Simulation summary

HCOOH* on Ru(10-15) was studied in detailed balance with unit sticking on optB88-vdW//rev-vdW-DF2 (remark: the same calculation in rev-vdW-DF2 missed its lab check on binding energies; some starts fell apart, so it may be short-lived), where its log10(kd/s⁻¹) for desorption at 200 °C equals 3.9, its log10(kd/s⁻¹) for desorption at 300 °C equals 6.2 and its log10(kd/s⁻¹) for desorption at 400 °C equals 7.7.

Al(CH3CH(CH2)CH3)2(CH3) adsorbed on Al-terminated γ-TiAl(110) was studied in detailed balance with unit sticking on optB88-vdW//rev-vdW-DF2 (remark: the same calculation in rev-vdW-DF2 missed its lab check on binding energies), where its log10(kd/s⁻¹) for desorption at 200 °C equals 7.3, its log10(kd/s⁻¹) for desorption at 300 °C equals 9.4 and its log10(kd/s⁻¹) for desorption at 400 °C equals 10.9.

Within detailed balance with unit sticking on optB88-vdW//rev-vdW-DF2, HI adsorbed on the (010) surface of NiSi with mixed Ni/Si termination (lattice parameters b < a < c) (remark: the same calculation in rev-vdW-DF2 missed its lab check on binding energies) is found to have a log10(kd/s⁻¹) for desorption at 200 °C of 10.5, a log10(kd/s⁻¹) for desorption at 300 °C of 11.2 and a log10(kd/s⁻¹) for desorption at 400 °C of 11.6.

SiH3OH* on Mo(110) was studied in detailed balance with unit sticking on rev-vdW-DF2 (remark: this method missed its lab check on binding energies; some starts fell apart, so it may be short-lived), where its log10(kd/s⁻¹) for desorption at 200 °C equals -10.4, its log10(kd/s⁻¹) for desorption at 300 °C equals -5.6 and its log10(kd/s⁻¹) for desorption at 400 °C equals -2.3.

Within detailed balance with unit sticking on r2SCAN+rVV10//rev-vdW-DF2, Ir(C2H4)2Cp adsorbed on Ir(111) (remark: the same calculation in rev-vdW-DF2 missed its lab check on binding energies) is found to have a log10(kd/s⁻¹) for desorption at 200 °C of 4.0, a log10(kd/s⁻¹) for desorption at 300 °C of 6.5 and a log10(kd/s⁻¹) for desorption at 400 °C of 8.2.

CH3OH on Si-terminated hexagonal MoSi2(10-11) was studied in detailed balance with unit sticking on rev-vdW-DF2 (remark: this method missed its lab check on binding energies), where its log10(kd/s⁻¹) for desorption at 200 °C equals 10.4, its log10(kd/s⁻¹) for desorption at 300 °C equals 11.4 and its log10(kd/s⁻¹) for desorption at 400 °C equals 12.1.

Within detailed balance with unit sticking on optB88-vdW//rev-vdW-DF2, ZrI4 adsorbed on Si-terminated ZrSi2(021) (axes c < a < b) (remark: the same calculation in rev-vdW-DF2 missed its lab check on binding energies; some starts fell apart, so it may be short-lived) is found to have a log10(kd/s⁻¹) for desorption at 200 °C of -5.7, a log10(kd/s⁻¹) for desorption at 300 °C of -1.7 and a log10(kd/s⁻¹) for desorption at 400 °C of 1.1.

Within detailed balance with unit sticking on r2SCAN+rVV10//rev-vdW-DF2, CO2 adsorbed on Rh(111) (remark: the same calculation in rev-vdW-DF2 missed its lab check on binding energies; the slab's lower magnetic state isn't used) is found to have a log10(kd/s⁻¹) for desorption at 200 °C of 11.3, a log10(kd/s⁻¹) for desorption at 300 °C of 11.6 and a log10(kd/s⁻¹) for desorption at 400 °C of 11.8.

Al/Sc-terminated Al3Sc(111) with adsorbed AlH2Cl was studied in detailed balance with unit sticking on RPBE//rev-vdW-DF2 (remark: the same calculation in rev-vdW-DF2 missed its lab check on binding energies; some starts fell apart, so it may be short-lived), where its log10(kd/s⁻¹) for desorption at 200 °C equals 4.5, its log10(kd/s⁻¹) for desorption at 300 °C equals 6.6 and its log10(kd/s⁻¹) for desorption at 400 °C equals 8.0.

Al(CH3CH(CH2)CH3)Cl2 adsorbed at the (110) face of Al3Ta with Al termination was studied in detailed balance with unit sticking on RPBE//rev-vdW-DF2 (remark: the same calculation in rev-vdW-DF2 missed its lab check on binding energies), where its log10(kd/s⁻¹) for desorption at 200 °C equals 8.6, its log10(kd/s⁻¹) for desorption at 300 °C equals 10.2 and its log10(kd/s⁻¹) for desorption at 400 °C equals 11.3.

Within detailed balance with unit sticking on r2SCAN+rVV10//rev-vdW-DF2, AlCl2I on the Al-terminated (110) surface of Al3Ti (remark: the same calculation in rev-vdW-DF2 missed its lab check on binding energies) is found to have a log10(kd/s⁻¹) for desorption at 200 °C of -6.1, a log10(kd/s⁻¹) for desorption at 300 °C of -2.0 and a log10(kd/s⁻¹) for desorption at 400 °C of 0.7.

Within detailed balance with unit sticking on optB88-vdW//rev-vdW-DF2, cyclo[CH(CH2CH3)CH2CH2CH2CH2] adsorbed on Al/Co-terminated CoAl(110) (remark: the same calculation in rev-vdW-DF2 missed its lab check on binding energies) is found to have a log10(kd/s⁻¹) for desorption at 200 °C of 8.6, a log10(kd/s⁻¹) for desorption at 300 °C of 10.1 and a log10(kd/s⁻¹) for desorption at 400 °C of 11.1.

Within detailed balance with unit sticking on optB88-vdW//rev-vdW-DF2, TiI4/C54-TiSi2(131) (Si/Ti-terminated, axis convention a < b < c) (remark: the same calculation in rev-vdW-DF2 missed its lab check on binding energies; some starts fell apart, so it may be short-lived) is found to have a log10(kd/s⁻¹) for desorption at 200 °C of -23.3, a log10(kd/s⁻¹) for desorption at 300 °C of -16.2 and a log10(kd/s⁻¹) for desorption at 400 °C of -11.2.

Within detailed balance with unit sticking on RPBE//rev-vdW-DF2, Al/Rh-terminated RhAl(110) with adsorbed Al(CH3)2F (remark: the same calculation in rev-vdW-DF2 missed its lab check on binding energies) is found to have a log10(kd/s⁻¹) for desorption at 200 °C of 11.3, a log10(kd/s⁻¹) for desorption at 300 °C of 12.5 and a log10(kd/s⁻¹) for desorption at 400 °C of 13.3.

WBr3 adsorbed on Si-terminated tetragonal WSi2(112) was studied in detailed balance with unit sticking on rev-vdW-DF2 (remark: this method missed its lab check on binding energies), where its log10(kd/s⁻¹) for desorption at 200 °C equals -40.9, its log10(kd/s⁻¹) for desorption at 300 °C equals -30.6 and its log10(kd/s⁻¹) for desorption at 400 °C equals -23.4.

Within detailed balance with unit sticking on r2SCAN+rVV10//rev-vdW-DF2, MoF5 adsorbed on Mo/N-terminated β-Mo2N(001) (remark: the same calculation in rev-vdW-DF2 missed its lab check on binding energies; may include the slab's own magnetism) is found to have a log10(kd/s⁻¹) for desorption at 200 °C of -47.5, a log10(kd/s⁻¹) for desorption at 300 °C of -35.8 and a log10(kd/s⁻¹) for desorption at 400 °C of -27.6.